{"compound": "Pb3Sn3Se2Te4", "space_group": "C2/m", "method": "DFT (PBEsol)", "formation enthalpy [eV/atom]": -0.37}
{"compound": "CdZnTe2", "space_group": "I-42d", "method": "DFT (PBEsol)", "cell volume per atom [Å³/atom]": 30.8}